DFT results

We ran PBE+D3(BJ) on TaReS2Se2 (space group P3m1, trigonal) and found that its density is 8.532 g/cm³, its mean distance to the nearest neighbour is 2.467 Å, its lattice constant a is 3.326 Å, its lattice constant c is 11.97 Å and its mean distance from the Ta site to its 6 nearest neighbours is 2.521 Å.